Simulation summary

Calculations on manganese incorporated on the zinc sublattice in wurtzite ZnO (q = +1, S = 4/2, without phonon–carrier scattering, n_def = 1×10²⁰ cm⁻³) with PBEsol (partly with r2SCAN force constants) + T-matrix and Boltzmann transport (remark: the same calculation in r2SCAN missed its lab check on dopants that give free carriers; the defect's scattering is probably a little low; leaves out scattering by the defect's spin or reorientation; from a small supercell, whose images affect the defect strongly; sensitive to a small gap between the defect's levels) yield a mean phonon-defect scattering rate from the force-constant change alone (1.5 THz) of 7.3 ns⁻¹, a mean phonon-defect scattering rate from the force-constant change alone (2 THz) of 47 ns⁻¹, a mean phonon-defect scattering rate from the force-constant change alone (3 THz) of 28 ns⁻¹ and a mean phonon-defect scattering rate from the force-constant change alone (4 THz) of 27 ns⁻¹.

With r2SCAN + T-matrix and Boltzmann transport, we obtain for a substitutional erbium impurity in α-Ge (q = +1, Er relaxed off-site, no electron–phonon scattering, defect density 1e20 cm⁻³) (remark: this method missed its lab check on dopants that give free carriers; rough, as its electronic state depends on the k-points; sensitive to a small gap between the defect's levels; its structure depends on the supercell's size) a mean phonon-defect scattering rate from the force-constant change alone (0.5 THz) of 0.20 ns⁻¹, a mean phonon-defect scattering rate from the force-constant change alone (1 THz) of 5.0 ns⁻¹, a mean phonon-defect scattering rate from the force-constant change alone (1.5 THz) of 92 ns⁻¹, a mean phonon-defect scattering rate from the force-constant change alone (2 THz) of 120 ns⁻¹, a mean phonon-defect scattering rate from the force-constant change alone (3 THz) of 90 ns⁻¹ and a mean phonon-defect scattering rate from the force-constant change alone (4 THz) of 22 ns⁻¹.

Calculations on an interstitial aluminum atom in hexagonal GaN (defect charge +1, concentration 1e20 cm⁻³, carrier-phonon scattering not included) with PBEsol (partly with r2SCAN force constants) + T-matrix and Boltzmann transport (remark: the same calculation in r2SCAN missed its lab check on dopants that give free carriers; the defect's scattering is probably a little low; rough, as an atom is too loosely held to be harmonic) yield a mean phonon-defect scattering rate from the force-constant change alone (1 THz) of 0.40 ns⁻¹, a mean phonon-defect scattering rate from the force-constant change alone (1.5 THz) of 26 ns⁻¹, a mean phonon-defect scattering rate from the force-constant change alone (2 THz) of 45 ns⁻¹, a mean phonon-defect scattering rate from the force-constant change alone (3 THz) of 16 ns⁻¹, a mean phonon-defect scattering rate from the force-constant change alone (4 THz) of 69 ns⁻¹ and a mean phonon-defect scattering rate from the force-constant change alone (6 THz) of 99 ns⁻¹.

Calculations on B on Hf's site in monoclinic HfO2 (P21/c) (charge +3, B relaxed off the site, like an interstitial beside a vacancy, no free-carrier scattering, 1e20 defects/cm³) with HSE06 (partly with r2SCAN force constants) + T-matrix and Boltzmann transport (remark: the same calculation in r2SCAN missed its lab check on dopants that give free carriers; the defect's scattering is probably a little low; the host's anharmonic force constants fit less well than usual) yield a mean phonon-defect scattering rate from the force-constant change alone (1.5 THz) of 20 ns⁻¹, a mean phonon-defect scattering rate from the force-constant change alone (2 THz) of 100 ns⁻¹, a mean phonon-defect scattering rate from the force-constant change alone (3 THz) of 140 ns⁻¹, a mean phonon-defect scattering rate from the force-constant change alone (4 THz) of 130 ns⁻¹, a mean phonon-defect scattering rate from the force-constant change alone (6 THz) of 150 ns⁻¹ and a mean phonon-defect scattering rate from the force-constant change alone (8 THz) of 170 ns⁻¹.